Computed values

HSE06 ΔSCF run on bilayer of a-HfO₂ on top of a-Al₂O₃, O atom (bonded to 3 Al at 1.79 to 1.89 Å; 7.6 Å from the defect's centre; 2.8 Å into the amorphous Al2O3 from the interface) at interstitial H (charge -1; 2.3 Å into the amorphous HfO2 from the interface) in a stack (remark: atoms' shifts narrowly missed their lab check; one small model of the interface) finished: O 1s BE shift (reference: mean peak position inside the amorphous Al₂O₃, defect absent) = -0.33 eV
HSE06 run on antiferroelectric lead zirconate, Fe_Zr (remark: less sure for a partly filled d or f shell; a charge may not be stable; the carriers may be the host's own; the host's gap is unsure; this method missed its lab check) finished: (4+/3+) transition level above the valence band = 0.04 eV, (4+/3+) transition level below the conduction band = 3.88 eV
RPBE//rev-vdW-DF2 run on Hf(NH₂)Br₄* dissociation to Hf(NH)Br₄* + H* on the HfN(100) surface exposing both Hf and N finished: activation energy from the adsorbed reactant = 1.41 eV
HSE06-D3(BJ)//r2SCAN+rVV10 with a CCSD(T) cluster correction run on otherwise hydrogen-terminated diamond(110), reaction H(g) + NH2* → NH* + H2(g) (abstraction by a radical) at a surface C atom, a neighbouring C bears H, 1.07 nm² cell (remark: not checked against measurements) finished: precursor-state adsorption energy before reaction (negative = bound) = 0.01 eV, reaction energy after desorption of the gaseous product, relative to the separated reactants = -0.36 eV, ΔE_rxn from the separated reactants to the adsorbed products, prior to desorption = -0.42 eV, desorption energy E_des (gaseous product) = 0.06 eV
optB88-vdW//rev-vdW-DF2 run on the reaction N2H4* → NH2NH* + H* on Mo(321) precovered with 9.0 CO per nm², 1.11 nm² cell (remark: the same calculation in rev-vdW-DF2 missed its lab check on clean surfaces' barriers; the layer has a lower arrangement that the search missed; counts from the reactant's rearranged layer; the search may have missed a lower arrangement of the layer; any barrier to entering the layer is left out) finished: TS energy vs. gas-phase reactant = -1.07 eV
RPBE//rev-vdW-DF2 run on reaction Rh(EtCp)(CO)2* → Rh(EtCp)(CO)* + CO* on Rh(111) precovered with 7.6 CO per nm², 1.57 nm² cell finished: activation energy from the adsorbed reactant = 0.07 eV, transition-state destabilisation relative to the clean surface, both energies referenced to the gas (positive = less stable) = 1.18 eV
RPBE + harmonic transition-state theory on rescaled rev-vdW-DF2 geometries and vibrations run on inward diffusion of O at the stepped Ru(10-15) surface, the most weakly bound atom of an adsorbed layer of 4.9 O atoms/nm² (5 per cell), with the others left on the surface, from its most stable site on the surface to that up to 2.15 Å deep (remark: not checked against measurements) finished: log₁₀(k/s⁻¹) at 200 °C = -10.1, log₁₀(k/s⁻¹) at 300 °C = -6.1, log₁₀(k/s⁻¹) at 400 °C = -3.2
r2SCAN-D4//ωB97X-D3(BJ) run on gaseous Hf(OMe)4(py), name: tetramethoxo(pyridine)hafnium (remark: not checked against measurements) finished: vertical IE = 8.00 eV, IP_ad = 7.64 eV, adiabatic electron affinity = 0.62 eV, anion VDE = 1.10 eV
transition-state theory on r2SCAN+rVV10 run on a single In adatom at an A step (with a square microfacet) of Cu(111) (remark: this method missed its lab check on barriers; the prefactor is assumed, and may be tenfold off) finished: per-path rate constant for interlayer exchange down the step at 25 °C = 120000 s⁻¹, per-path rate constant for interlayer exchange down the step at 100 °C = 2.9e+06 s⁻¹, per-path rate constant for interlayer exchange down the step at 250 °C = 1.1e+08 s⁻¹, per-path rate constant for interlayer exchange down the step at 400 °C = 8.1e+08 s⁻¹
HSE06+D3(BJ) run on interstitial H near the interface of amorphous Al2O3 on SnO(001), 0.0 Å into the SnO from interface 1, bonded to 1 O at charge +1, bonded to 1 Sn at charge -1 (remark: one site in one model; one charge is only metastable; includes a wider rearrangement of the stack; this method missed its lab check; includes rebonding) finished: ΔQ (+1/-1) = 14.6 amu^½ Å
RPBE//rev-vdW-DF2 run on the reaction Ir(EtCp)(cod)* → Ir(cod)* + (EtCp)* on Ir(211) precovered with 5.5 H per nm², 1.82 nm² cell, cod: 1,5-cyclooctadiene (remark: an adsorbate's ring lies on the surface, and has nearly left its metal; the barrier may be far too high, as the path may not begin at the reactant's lowest pose; DFT didn't follow the whole path; the reactant is unbound in this method, so this means little) finished: activation energy from the adsorbed reactant = 0.58 eV
HSE06 run on polar Pca2₁ HfO₂ with cation-site fractions of 6.25% Ba and 6.25% W, stress-free, one quasi-random Hf28Ba2W2O64 cell, single domain, axis 1 the long one and 3 along the polarization as counted from fluorite (remark: not checked against measurements) finished: elastic stiffness constant C11 = 174 GPa, elastic stiffness constant C22 = 314 GPa, elastic stiffness constant C33 = 334 GPa, elastic stiffness constant C23 = 105 GPa, elastic stiffness constant C13 = 42 GPa, elastic stiffness constant C12 = 64 GPa